We ran r2SCAN on Al substituting for Zn in BaLaAu2Zn2 [P-3m1] (1 in 8) and found that its N(E) within ~0.4 eV of EF is 0.700 states/eV per atom. When Si substituting for Sb in ScNi2Sb [Fm-3m] (1 in 8) is calculated with optB88-vdW, the N(E) within ~0.4 eV of EF is 0.533 states/eV per atom. When a nickel substitutional on chromium (Ni_Cr) in Rh3Cr [P6_3/mmc] (16.7% Ni-doped) is calculated with PBEsol, the N(E) within ~0.4 eV of EF is 1.121 states/eV per atom, the spin polarisation near the Fermi level is 7.85 % and the largest atomic spin magnetic moment is 0.831 Bohr magnetons. When Fe4CoNi11 [P4/mmm] is calculated with r2SCAN, the N(E) within ~0.4 eV of EF is 0.592 states/eV per atom, the spin polarisation near the Fermi level is -52.68 % and the largest atomic spin magnetic moment is 3.138 Bohr magnetons. When neutral interstitial lanthanum (La_i) in La8P3NTe4 [R-3m] (32-atom simulation cell) is calculated with PBEsol, the N(E) within ~0.4 eV of EF is 0.449 states/eV per atom. We ran rev-vdW-DF2 on a neutral boron interstitial defect (B_i) in Al5Ag [P3m1] (48-atom simulation cell) and found that its N(E) within ~0.4 eV of EF is 0.368 states/eV per atom. When Al9MoWTi [Fmm2] is calculated with optB88-vdW, the N(E) within ~0.4 eV of EF is 0.360 states/eV per atom. We ran r2SCAN+SOC on Ti substituting for Sc in ScIrAu2 [P4/mmm] (1 in 8) and found that its N(E) within ~0.4 eV of EF is 0.264 states/eV per atom. We ran LDA on InNi2La [Pmma] and found that its N(E) within ~0.4 eV of EF is 0.682 states/eV per atom. We ran vdW-DF-cx on FeB-type titanium monosilicide and found that its N(E) within ~0.4 eV of EF is 0.415 states/eV per atom. We ran PBEsol on TiHf5N6 [P2/m] and found that its N(E) within ~0.4 eV of EF is 0.326 states/eV per atom. We ran LDA on a silver substitutional on copper (Ag_Cu) in CuYbSb [P6_3/mmc] (1 of 8 replaced) (remark: doubtful) and found that its N(E) within ~0.4 eV of EF is 0.096 states/eV per atom. When NiRh2YB [P2/m] is calculated with optB88-vdW, the N(E) within ~0.4 eV of EF is 0.154 states/eV per atom. When a hafnium substitutional on yttrium (Hf_Y) in Au3YCa2 [C2/m] (1 of 4 replaced) is calculated with PBEsol, the N(E) within ~0.4 eV of EF is 0.572 states/eV per atom. When a tantalum substitutional on zirconium (Ta_Zr) (13-fold site) in In2CoZr6 [P-62m] (1 of 18 replaced) is calculated with r2SCAN+SOC, the N(E) within ~0.4 eV of EF is 1.037 states/eV per atom. When a gold substitutional on copper (Au_Cu) in CuSr2Ba2 [P4/mmm] (25% Au-doped) is calculated with revTPSS, the N(E) within ~0.4 eV of EF is 1.125 states/eV per atom. We ran HSE06 on a neutral vacant zirconium site (Va_Zr) (8-fold site) in Zr5Sb3 [P6_3/mcm] (32-atom simulation cell) and found that its N(E) within ~0.4 eV of EF is 0.646 states/eV per atom. When a neutral Ir-on-Rh antisite in Ir3Rh [P4/mmm] (32-atom cell) is calculated with r2SCAN, the N(E) within ~0.4 eV of EF is 0.962 states/eV per atom. When NpNi2 [C2/m] is calculated with r2SCAN, the N(E) within ~0.4 eV of EF is 1.086 states/eV per atom and the largest atomic spin magnetic moment is 3.544 Bohr magnetons. We ran r2SCAN on an aluminum substitutional on iron (Al_Fe) in cubic strontium ferrate(IV) (1 of 8 replaced) and found that its N(E) within ~0.4 eV of EF is 0.135 states/eV per atom, its total spin magnetic moment of the cell is 26.62 Bohr magnetons and its largest atomic spin magnetic moment is 3.317 Bohr magnetons. We ran PBEsol on a zinc substitutional on gallium (Zn_Ga) in GaSrSi [P-6m2] (1 of 8 replaced) and found that its N(E) within ~0.4 eV of EF is 0.353 states/eV per atom. When ZnCu3 [C2/m] is calculated with HSE06, the N(E) within ~0.4 eV of EF is 0.209 states/eV per atom. We ran LDA on Nb7BaO9 [P4/mmm] and found that its N(E) within ~0.4 eV of EF is 0.298 states/eV per atom. When Pd2Ag5 [P-1] is calculated with r2SCAN+SOC, the N(E) within ~0.4 eV of EF is 0.268 states/eV per atom. When a boron substitutional on carbon (B_C) (next to 4 Hf and 2 Zr) in Zr2HfC3 [I4/mmm] (1 of 15 replaced) is calculated with r2SCAN, the N(E) within ~0.4 eV of EF is 0.174 states/eV per atom. When Ag substituting for Ti in MoSi2-type Ti2Pd [I4/mmm] (1 in 18) is calculated with N12, the N(E) within ~0.4 eV of EF is 0.989 states/eV per atom. We ran r2SCAN+rVV10 on Mo substituting for Mn in TiMnRuAl [F-43m] (1 in 8) and found that its N(E) within ~0.4 eV of EF is 0.653 states/eV per atom, its spin polarisation near the Fermi level is -29.04 % and its largest atomic spin magnetic moment is 3.611 Bohr magnetons. We ran LDA on PtU2C2 [I4/mmm] and found that its N(E) within ~0.4 eV of EF is 1.926 states/eV per atom, its spin polarisation near the Fermi level is 46.33 % and its largest atomic spin magnetic moment is 0.821 Bohr magnetons. We ran LDA on Cu2AgSbTe4 [I-42m] and found that its N(E) within ~0.4 eV of EF is 0.370 states/eV per atom. We ran HSE06 on a gold substitutional on palladium (Au_Pd) (13-fold site) in SnPd8As2 [P-1] (1 of 24 replaced) and found that its N(E) within ~0.4 eV of EF is 0.268 states/eV per atom. When neutral interstitial gold (Au_i) in ordered SrAu2In0.5Ga1.5 [P-4m2] (30-atom simulation cell) is calculated with PBEsol, the N(E) within ~0.4 eV of EF is 0.410 states/eV per atom. When AlTa6Ge [Pm-3] is calculated with r2SCAN+SOC, the N(E) within ~0.4 eV of EF is 1.011 states/eV per atom.